Simulation summary

formula	symmetry	system	method	remark	calculated energy gap [eV]	lab value
hexagonal NaBaPdH3	#194	-	HSE06	-	2.34	-
rhombohedral Ru4Si3Te	#146	no spin	r²SCAN	-	0.00	-
tetragonal LuYO2I2	#99	-	r2SCAN+rVV10	-	3.67	-
rhombohedral Na2ZrCl6	#148	-	HSE06+D3	-	4.91	-
orthorhombic W2BP	#38	no spin	PBE	-	0.00	-
hexagonal RaOs2O6	#193	-	r²SCAN	-	0.92	-
TbPd4Au3	I4/mmm	-	r²SCAN	4f levels left out	0.00	-
YAcCl6	P-6	-	HSE06	-	5.82	-
monoclinic Cs2KI3	#12	-	HSEsol	-	4.81	-
monoclinic Hf4Ta2O13	#5	-	DD-r2SCANH with spin-orbit coupling	-	5.38	-
tetragonal NaScCoH5	#129	-	HSE06	-	1.26	-
cubic LiBe4Zn	#216	-	r²SCAN	-	0.00	-
rock-salt RbCl	#225	-	G0W0 with spin-orbit coupling	-	8.28	band gap 8.2 eV (NaCl type)
Li3CuO2	Cmme	-	r2SCANh	-	2.75	-
tetragonal BaTe2	#140	-	r²SCAN	-	0.77	-
MgClF	P4/nmm	-	HSE06	-	6.13	-